## orthorhombic MoFeAs (space group Pnma)
r2SCAN results
elastic constant (C44): 90.6 GPa
elastic constant (C55): 97.9 GPa
elastic constant (C66): 97.4 GPa

## hexagonal La$_2$Ag$_6$Ga$_3$ (space group P$\bar{6}$2m)
r2SCAN results
resistivity times mean free path along worst axis: 24.1 ×10⁻¹⁶ Ω m²

## cubic TaFe$_2$Ru (space group F$\bar{4}$3m)
r2SCAN results
energy of formation: -0.1 eV per atom

## orthorhombic Sr$_3$Ca$_2$Mg (space group Cmmm)
r2SCAN results
width of hyperbolic range: 0.00 eV
mean interband ε2 from 800 to 2500 nm: 26

## rhombohedral K$_2$MnSn$_3$O$_8$ (space group R3m)
r²SCAN+U results
mean Bader basin volume (K): 21.2 Å³
mean Bader basin volume (Mn): 10.9 Å³
mean Bader basin volume (Sn): 10.5 Å³
mean Bader basin volume (O): 16.1 Å³

## rhombohedral RbH$_3$ (space group R3m)
r2SCAN results
mean electron mass: 1.10 electron masses

## hexagonal LaRh$_4$B (space group P6/mmm)
r2SCAN results
unscreened plasma energy of free electrons: 3.94 eV
least unscreened plasma energy over polarisations: 3.37 eV
lowest plasmon: 9.79 eV
plasmonic quality −ε1/ε2 at 633 nm: 0.09
sunlight absorbed by an opaque piece: 37 %
daylight through a 10 nm film: 16 %

## Tl3CeF7 (space group Cm)
r²SCAN + spin-orbit coupling results
valence spin splitting: 0.00 meV
conduction spin splitting: 12 meV

## monoclinic zinc oxalate (ZnC$_2$O$_4$) (space group P2$_1$/c)
r²SCAN shifted to the HSE06 gap results
onset of direct absorption at 1 per μm: 5.20 eV
calculated onset above band gap: 0.01 eV
onset of direct absorption at 10 per μm: 5.80 eV
direct absorption at 589 nm: 0.00 per μm
efficiency of an ideal solar cell 0.5 μm thick by direct absorption: 0.0 %

## cubic ZnAl$_3$ (space group Pm$\bar{3}$m)
r2SCAN results
volume: 16 Å³ per atom

## monoclinic Ca$_2$PbGeCl$_8$ (space group P2/m)
r²SCAN+rVV10 results
electrons per atom (filled shells, Cl 3p): 5.6
band centre from the valence band top (filled shells, Cl 3p): -2.24 eV

## Li2CrTiS4 (space group P2/m)
r2SCAN results
energy of formation: -1.4 eV per atom

## monoclinic Ca$_3$Ni$_2$Sn$_3$ (space group C2/m)
r2SCAN results
reflectance (450 nm): 41 %
reflectance (550 nm): 49 %
reflectance (633 nm): 53 %
reflectance (650 nm): 55 %

## tetragonal La$_2$MgCu$_2$ (space group P4/mbm)
r2SCAN results
interband ε2 (3 eV): 9.1
interband ε2 (5 eV): 5.6

## cubic NiCo$_8$S$_8$ (space group Fm$\bar{3}$m)
r2SCAN results
electrons per atom (filled shells, Ni 3d): 8.7
band centre from the Fermi level (filled shells, Ni 3d): -2.39 eV
electrons per atom (filled shells, Co 3d): 7.9
band centre from the Fermi level (filled shells, Co 3d): -2.27 eV
electrons per atom (filled shells, S 3p): 4.5
band centre from the Fermi level (filled shells, S 3p): -5.70 eV

## triclinic C$_{10}$H$_{14}$Cl$_2$MnN$_2$O$_2$ (space group P$\bar{1}$)
r²SCAN+rVV10 results
electrons per atom (filled shells, C 2p): 2.7
band centre from the valence band top (filled shells, C 2p): -5.78 eV
electrons per atom (filled shells, O 2p): 5.1
band centre from the valence band top (filled shells, O 2p): -6.08 eV
electrons per atom (filled shells, Cl 3p): 5.7
band centre from the valence band top (filled shells, Cl 3p): -2.87 eV

## orthorhombic BaAu$_3$Al$_2$ (space group Cmcm)
r2SCAN results
nearest neighbours (Au–Al): 2.55 Å
nearest neighbours (Ba–Au): 3.42 Å

## tetragonal MgRu$_2$As$_2$ (space group I4/mmm)
r2SCAN results
mean interband ε2 from 800 to 2500 nm: 15

## orthorhombic VW$_6$Mo$_5$ (space group Immm)
r2SCAN results
shear modulus: 140 GPa
Young's modulus: 362 GPa
Poisson ratio: 0.29
density: 14.5 g/cm³
hydrostatic bulk modulus: 291 GPa
universal anisotropy index: 0.12

## orthorhombic Na$_2$GeBr$_4$ (space group Pbam)
r²SCAN+rVV10 results
electron mass (along c): 0.28 m_e
electron mass (along a): 0.95 m_e
electron mass (along b): 2.3 m_e

## orthorhombic TiWP$_2$ (space group Imm2)
r2SCAN results
interband ε2 (0.5 eV): 49
interband ε2 (0.75 eV): 27
interband ε2 (1 eV): 26
interband ε2 (1.25 eV): 23
interband ε2 (1.5 eV): 20
interband ε2 (2 eV): 24

## trigonal Au$_2$Ga$_3$ (space group P$\bar{3}$m1)
r2SCAN results
plasma frequency: 7.89 eV
rms Fermi velocity: 11.7 ×10⁵ m/s
resistivity times mean free path: 9.60 ×10⁻¹⁶ Ω m²
lowest plasma frequency: 7.34 eV
highest plasma frequency: 8.15 eV
resistivity times mean free path along best axis: 9.10 ×10⁻¹⁶ Ω m²

## tetragonal Ta$_3$Nb$_4$Mo (space group P4/mmm)
r2SCAN results
volume: 18 Å³ per atom

## tetragonal FeRh$_4$Zn$_2$Ge (space group P4/mmm)
r2SCAN results
unscreened plasma energy of free electrons: 4.18 eV
least unscreened plasma energy over polarisations: 3.96 eV
lowest plasmon: 19.26 eV
sunlight absorbed by an opaque piece: 45 %
daylight through a 10 nm film: 19 %
width of hyperbolic range: 0.00 eV